Within ωB97M-V/C-PCM//B3LYP-D4, the aqueous cleavage of the Ti-N bond of Ti(OH)3-NHTi(OH)3 (a cluster model of the oxidised surface of a nitride of Ti) by H2SO4 (3 further explicit waters, etchant at 1 mol/L, its parts already together, a path on which the metal first binds the new group) (remark: this method missed its lab check; the change with temperature is unreliable; rough, as its top isn't a saddle; the metal has fewer neighbors than in many solids, so may react far more easily than its film; the metal may hold too few waters; ωB97M-V's barriers on metals are below measured ones; forms with a further bridge, which can be much lower, were left out) is found to have a log10 of the Eyring rate per bond in s⁻¹ (80 °C, 1 mol/L of preassociated etchant) of 6.0 and a log10 of the Eyring rate per bond in s⁻¹ (160 °C, 1 mol/L of preassociated etchant) of 7.6. OH⁻-mediated Si–Ge bond scission in the SiGe model cluster SiH(SiH$_3$)$_2$-GeH$_3$ in water (explicit solvation by 3 further H2O, 1 mol dm⁻³ etchant, by an associative mechanism) was studied in ωB97M-V/C-PCM//B3LYP-D4 (remark: this method missed its lab check; the change with temperature is unreliable; ωB97M-V's barriers for Ge and SiGe are far above those from measured etch rates), where its log10 of the Eyring rate per bond in s⁻¹ (80 °C, 1 mol/L of etchant) equals 3.9. Within LC-ωPBE-D3(BJ)/SMD//B3LYP-D4, the aqueous cleavage of the Si-Cl bond of Si(OSiH3)2(OH)-Cl (a cluster model of SiO2 with leftover Cl) by water (3 further explicit waters, in pure water, associative path) (remark: this method missed its lab check; the change with temperature is unreliable) is found to have a log10 of the Eyring rate per bond in s⁻¹ (80 °C, in pure water) of 4.5 and a log10 of the Eyring rate per bond in s⁻¹ (160 °C, in pure water) of 4.5. Within ωB97M-V/C-PCM//B3LYP-D4, the aqueous cleavage of the Zn-O bond of Zn(OH)(H2O)2-OZn(OH)(H2O)2 (a cluster model of an oxide of In, Ga, Zn or Sn, such as IGZO or ITO) by HF2⁻ with NH4⁺ (with 3 extra waters treated explicitly, 1 mol L⁻¹ preassembled etchant, metal first coordinates the incoming group) (remark: this method missed its lab check; the change with temperature is unreliable; the metal has fewer neighbors than in many solids, so may react far more easily than its film; the metal may hold too few waters; ωB97M-V's barriers on metals are below measured ones; forms with a further bridge, which can be much lower, were left out) is found to have a log10 of the Eyring rate per bond in s⁻¹ (80 °C, 1 mol/L of preassociated etchant) of 6.0. Within PBE0-D3(BJ)/SMD//B3LYP-D4, the cleavage of the Sc–N bond by aqueous F⁻ in the Sc(OH)$_2$(H$_2$O)-NHSc(OH)$_2$(H$_2$O) cluster model of ScN (3 additional explicit waters, etchant concentration 1 mol/L, via initial coordination of the entering group to the metal) (remark: this method missed its lab check; the change with temperature is unreliable; the metal has fewer neighbors than in many solids, so may react far more easily than its film; the metal may hold too few waters; ωB97M-V's barriers on metals are below measured ones; forms with a further bridge, which can be much lower, were left out) is found to have a log10 of the Eyring rate per bond in s⁻¹ (80 °C, 1 mol/L of etchant) of 6.9. the aqueous cleavage of the Sn-O bond of Sn(OH)3-OSn(OH)2CH3 (a cluster model of a tin-oxo resist) by OH⁻ (3 additional explicit water molecules, 1 M etchant, hydrolysis) was studied in ωB97M-V/C-PCM//B3LYP-D4 (remark: this method missed its lab check; the change with temperature is unreliable; the metal has fewer neighbors than in many solids, so may react far more easily than its film; the metal may hold too few waters; ωB97M-V's barriers on metals are below measured ones; forms with a further bridge, which can be much lower, were left out), where its log10 of the Eyring rate per bond in s⁻¹ (80 °C, 1 mol/L of etchant) equals 8.9. the aqueous cleavage of the Ge-Sn bond of Ge(OH)3-SnH3 (a cluster model of GeSn) by water (3 further explicit waters, in pure water, associative path) was studied in ωB97M-V/C-PCM//B3LYP-D4 (remark: this method missed its lab check; the change with temperature is unreliable), where its log10 of the Eyring rate per bond in s⁻¹ (80 °C, in pure water) equals -8.5 and its log10 of the Eyring rate per bond in s⁻¹ (160 °C, in pure water) equals -6.1. Within LC-ωPBE-D3(BJ)/SMD//B3LYP-D4, the aqueous cleavage of the Si-N bond of Si(NH2)2(OH)-NHSiH3 (a cluster model of silicon nitride) by water (helped by NH4⁺) (explicit solvation by 3 further H2O, 1 mol dm⁻³ etchant, by an associative mechanism) (remark: this method missed its lab check; the change with temperature is unreliable; ωB97M-V's Si-N barriers are far below those from measured etch rates) is found to have a log10 of the Eyring rate per bond in s⁻¹ (80 °C, 1 mol/L of etchant) of 4.9. the aqueous cleavage of the Si-O bond of SiH3-OSiH3 (a cluster model of hydrogen silsesquioxane) by HF (3 further explicit waters, etchant at 1 mol/L, associative path) was studied in r²SCAN-D4/SMD//B3LYP-D4 (remark: this method missed its lab check; the change with temperature is unreliable), where its log10 of the Eyring rate per bond in s⁻¹ (80 °C, 1 mol/L of etchant) equals 4.7. Within PBE0-D3(BJ)/SMD//B3LYP-D4, the HF-induced splitting of the Si–N bond in a water-solvated silicon nitride cluster (Si(NH$_2$)(OH)$_2$-NHSiH$_3$) (explicit solvation by 3 further H2O, 1 mol dm⁻³ etchant, by an associative mechanism) (remark: this method missed its lab check; the change with temperature is unreliable; probably overstates the barrier, as another protonated group would leave first; ωB97M-V's Si-N barriers are far below those from measured etch rates) is found to have a log10 of the Eyring rate per bond in s⁻¹ (80 °C, 1 mol/L of etchant) of 4.9. Within r²SCAN-D4/SMD//B3LYP-D4, the GeH(GeH$_3$)(OH)-GeH$_3$ + F⁻ reaction in water (Ge-Ge cleavage, Ge cluster model) (explicit solvation by 3 extra waters, 1 molar etchant, direct channel, not via an adduct) (remark: this method missed its lab check; the change with temperature is unreliable; ωB97M-V's barriers for Ge and SiGe are far above those from measured etch rates) is found to have a log10 of the Eyring rate per bond in s⁻¹ (80 °C, 1 mol/L of etchant) of -5.5. Within r²SCAN-D4/SMD//B3LYP-D4, OH⁻-mediated Si–O bond scission in the SiO$_2$ model cluster Si(OH)$_2$F-OSi(OH)$_3$ in water (explicit solvation by 2 further H2O, 1 mol dm⁻³ etchant, by an associative mechanism) (remark: this method missed its lab check; the change with temperature is unreliable) is found to have a log10 of the Eyring rate per bond in s⁻¹ (80 °C, 1 mol/L of etchant) of 7.2. Within r²SCAN-D4/SMD//B3LYP-D4, the aqueous-phase hydrolysis of the Ge-Si linkage by water in the GeH(GeH$_3$)$_2$-SiH$_3$ cluster representing SiGe (+3 explicit H2O, pure H2O, direct, no adduct) (remark: this method missed its lab check; the change with temperature is unreliable; ωB97M-V's barriers for Ge and SiGe are far above those from measured etch rates) is found to have a log10 of the Eyring rate per bond in s⁻¹ (80 °C, in pure water) of -18.7 and a log10 of the Eyring rate per bond in s⁻¹ (160 °C, in pure water) of -14.1. Si-O bond breaking by HF(aq) in SiO$_2$ modeled as a Si(OH)$_3$-OSi(OH)F$_2$ cluster (explicit solvation by 3 further H2O, 1 mol dm⁻³ etchant, by an associative mechanism) was studied in PBE0-D3(BJ)/SMD//B3LYP-D4 (remark: this method missed its lab check; the change with temperature is unreliable), where its log10 of the Eyring rate per bond in s⁻¹ (80 °C, 1 mol/L of etchant) equals 5.7. Within PBE0-D3(BJ)/SMD//B3LYP-D4, the aqueous cleavage of the Al-N bond of [Al(OH)3-NH2]⁻ (a cluster model of AlN in an alkali) by F⁻ (3 additional explicit waters, etchant concentration 1 mol/L, via initial coordination of the entering group to the metal) (remark: this method missed its lab check; the change with temperature is unreliable; continuum solvation is poor at so high a charge; the metal has fewer neighbors than in many solids, so may react far more easily than its film; the metal may hold too few waters; ωB97M-V's barriers on metals are below measured ones) is found to have a log10 of the Eyring rate per bond in s⁻¹ (80 °C, 1 mol/L of etchant) of 5.2. the aqueous cleavage of the Si-C bond of Si(OH)3-C(SiH3)3 (a cluster model of SiC or SiCO) by F⁻ (3 further explicit waters, etchant at 1 mol/L, associative path) was studied in r²SCAN-D4/SMD//B3LYP-D4 (remark: this method missed its lab check; the change with temperature is unreliable), where its log10 of the Eyring rate per bond in s⁻¹ (80 °C, 1 mol/L of etchant) equals 1.4. Within r²SCAN-D4/SMD//B3LYP-D4, the aqueous-phase hydrolysis of the Si-O linkage by water in the Si(OH)$_3$-OSiF$_3$ cluster representing SiO$_2$ (extra explicit H2O: 3, medium: pure water, mechanism: associative) (remark: this method missed its lab check; the change with temperature is unreliable) is found to have a log10 of the Eyring rate per bond in s⁻¹ (80 °C, in pure water) of 1.7 and a log10 of the Eyring rate per bond in s⁻¹ (160 °C, in pure water) of 2.0. the NH$_3$-aided reaction of liquid water with Si(SiH$_3$)$_3$-Cl (a cluster model of silicon after a halogen etch) that breaks the Si-Cl bond (explicit solvation by 3 further H2O, 1 mol dm⁻³ etchant, by an associative mechanism) was studied in ωB97M-V/C-PCM//B3LYP-D4 (remark: this method missed its lab check; the change with temperature is unreliable; rough, as its top isn't a saddle), where its log10 of the Eyring rate per bond in s⁻¹ (80 °C, 1 mol/L of etchant) equals 6.3. Within ωB97M-V/C-PCM//B3LYP-D4, the Si-N hydrolysis step in acidic wet etching of SiCN (modeled by the Si(OH)$_3$-N(CH$_3$)$_2$ cluster) with aqueous H$_3$O⁺ (explicit solvation by 3 further H2O, 1 mol dm⁻³ etchant, by an associative mechanism) (remark: this method missed its lab check; the change with temperature is unreliable; ωB97M-V's Si-N barriers are far below those from measured etch rates) is found to have a log10 of the Eyring rate per bond in s⁻¹ (80 °C, 1 mol/L of etchant) of 6.9 and a log10 of the Eyring rate per bond in s⁻¹ (160 °C, 1 mol/L of etchant) of 8.1. Within ωB97M-V/C-PCM//B3LYP-D4, the aqueous cleavage of the B-O bond of [B(OH)3-OSiH3]⁻ (a cluster model of borosilicate glass) by HF with H3O⁺ (3 further explicit waters, etchant at 1 mol/L, its parts already together, dissociative path) (remark: this method missed its lab check; the change with temperature is unreliable) is found to have a log10 of the Eyring rate per bond in s⁻¹ (80 °C, 1 mol/L of preassociated etchant) of 7.2. the aqueous cleavage of the Si-O bond of Si(OH)-O at a bridgehead of the cage Si(OSiH2O)3SiH (a cluster model of SiO2) by HF2⁻ (explicit solvation by 3 further H2O, 1 mol dm⁻³ etchant, by an associative mechanism) was studied in ωB97M-V/C-PCM//B3LYP-D4 (remark: this method missed its lab check; the change with temperature is unreliable), where its log10 of the Eyring rate per bond in s⁻¹ (80 °C, 1 mol/L of etchant) equals 4.8. the aqueous cleavage of the Si-O bond of SiH(OH)2-OSiH3 (a cluster model of hydrogen silsesquioxane) by water (helped by H3PO4) (3 further explicit waters, etchant at 1 mol/L, associative path) was studied in r²SCAN-D4/SMD//B3LYP-D4 (remark: this method missed its lab check; the change with temperature is unreliable), where its log10 of the Eyring rate per bond in s⁻¹ (80 °C, 1 mol/L of etchant) equals 0.9 and its log10 of the Eyring rate per bond in s⁻¹ (160 °C, 1 mol/L of etchant) equals 1.1. the aqueous cleavage of the Si-O bond of Si(OSiH3)2(SiH3)-OSiH3 (a cluster model of silicon's native oxide) by water (helped by H3PO4) (3 further explicit waters, etchant at 1 mol/L, direct path with no adduct) was studied in r²SCAN-D4/SMD//B3LYP-D4 (remark: this method missed its lab check; the change with temperature is unreliable), where its log10 of the Eyring rate per bond in s⁻¹ (80 °C, 1 mol/L of etchant) equals -2.5 and its log10 of the Eyring rate per bond in s⁻¹ (160 °C, 1 mol/L of etchant) equals -1.8. Within LC-ωPBE-D3(BJ)/SMD//B3LYP-D4, the aqueous oxidation of the Si-Si bond of Si(SiH3)(NH2)(OH)-SiH3 (a cluster model of silicon with nitrogen) by HO2⁻ (explicit solvation by 3 extra waters, 1 molar etchant, oxidation in more than one elementary step) (remark: this method missed its lab check; the change with temperature is unreliable) is found to have a log10 of the Eyring rate per bond in s⁻¹ (80 °C, 1 mol/L of etchant) of 5.3. the aqueous cleavage of the Ti-O bond of Ti(OH)3-OTi(OH)3 (a cluster model of TiO2) by H3PO4 (3 further explicit waters, etchant at 1 mol/L, a path on which the metal first binds the new group) was studied in ωB97M-V/C-PCM//B3LYP-D4 (remark: this method missed its lab check; the change with temperature is unreliable; rough, as its top isn't a saddle; B3LYP-D4 and ωB97M-V disagree, so the saddle may be misplaced; the metal has fewer neighbors than in many solids, so may react far more easily than its film; the metal may hold too few waters; ωB97M-V's barriers on metals are below measured ones; forms with a further bridge, which can be much lower, were left out), where its log10 of the Eyring rate per bond in s⁻¹ (80 °C, 1 mol/L of etchant) equals 4.5 and its log10 of the Eyring rate per bond in s⁻¹ (160 °C, 1 mol/L of etchant) equals 6.2. the aqueous cleavage of the Si-C bond of Si(CH2SiH3)(OH)2-CH2SiH3 (a cluster model of SiC or SiCO) by HF (3 further explicit waters, etchant at 1 mol/L, dissociative path) was studied in LC-ωPBE-D3(BJ)/SMD//B3LYP-D4 (remark: this method missed its lab check; the change with temperature is unreliable), where its log10 of the Eyring rate per bond in s⁻¹ (80 °C, 1 mol/L of etchant) equals -10.3. Al-N bond breaking by HBr(aq) in AlN modeled as an Al(OH)$_2$(H$_2$O)-NHAl(OH)$_2$(H$_2$O) cluster (explicit solvation by 3 extra waters, 1 molar etchant in preassociated form, direct channel, not via an adduct) was studied in r²SCAN-D4/SMD//B3LYP-D4 (remark: this method missed its lab check; the change with temperature is unreliable; the metal has fewer neighbors than in many solids, so may react far more easily than its film; the metal may hold too few waters; ωB97M-V's barriers on metals are below measured ones; forms with a further bridge, which can be much lower, were left out), where its log10 of the Eyring rate per bond in s⁻¹ (80 °C, 1 mol/L of preassociated etchant) equals 2.7. aqueous Si-O bond rupture in the Si(NHSiH$_3$)$_2$(OH)-OSiH$_3$ cluster model of Si oxynitride with OH⁻ as the etching species (explicit solvation by 3 further H2O, 1 mol dm⁻³ etchant, by an associative mechanism) was studied in LC-ωPBE-D3(BJ)/SMD//B3LYP-D4 (remark: this method missed its lab check; the change with temperature is unreliable), where its log10 of the Eyring rate per bond in s⁻¹ (80 °C, 1 mol/L of etchant) equals 4.4. Ge-Si bond oxidation by H$_2$O$_2$ + NH$_3$ in water (SiGe, cluster model GeH$_2$(SiH$_3$)-SiH$_3$) (extra explicit H2O: 3, etchant: 1 M and preassociated, oxidation: multistep) was studied in PBE0-D3(BJ)/SMD//B3LYP-D4 (remark: this method missed its lab check; the change with temperature is unreliable; the vibrations don't confirm a saddle; ωB97M-V's barriers for Ge and SiGe are far above those from measured etch rates), where its log10 of the Eyring rate per bond in s⁻¹ (80 °C, 1 mol/L of preassociated etchant) equals -1.1. Within PBE0-D3(BJ)/SMD//B3LYP-D4, the aqueous cleavage of the B-O bond of B(OH)2-OSi(OH)3 (a cluster model of borosilicate glass) by two HF (3 additional explicit water molecules, 1 M preassociated etchant, associative pathway) (remark: this method missed its lab check; the change with temperature is unreliable) is found to have a log10 of the Eyring rate per bond in s⁻¹ (80 °C, 1 mol/L of preassociated etchant) of 4.2. Within PBE0-D3(BJ)/SMD//B3LYP-D4, Si-O bond breaking by H$_3$PO$_4$(aq) in SiO$_2$ modeled as a Si(OSiH$_3$)$_2$(OH)-OH cluster (explicit solvation by 3 further H2O, 1 mol dm⁻³ etchant, by an associative mechanism) (remark: this method missed its lab check; the change with temperature is unreliable) is found to have a log10 of the Eyring rate per bond in s⁻¹ (80 °C, 1 mol/L of etchant) of 2.0 and a log10 of the Eyring rate per bond in s⁻¹ (160 °C, 1 mol/L of etchant) of 2.0. the aqueous-phase hydrolysis of the Si-Ge linkage by water in the SiHF$_2$-GeH$_3$ cluster representing SiGe (extra explicit H2O: 3, medium: pure water, mechanism: associative) was studied in LC-ωPBE-D3(BJ)/SMD//B3LYP-D4 (remark: this method missed its lab check; the change with temperature is unreliable; ωB97M-V's barriers for Ge and SiGe are far above those from measured etch rates), where its log10 of the Eyring rate per bond in s⁻¹ (80 °C, in pure water) equals -0.4 and its log10 of the Eyring rate per bond in s⁻¹ (160 °C, in pure water) equals 0.7.